1. aluminium chloride (AlCl3) [C2/m], nanosheet, number of layers: 1: optB88-vdW mean electron mass 1.68 m_e
2. gallium(II) selenide (GaSe) [C2/m], nanosheet, number of layers: 3: r2SCAN mean electron mass 0.36 m_e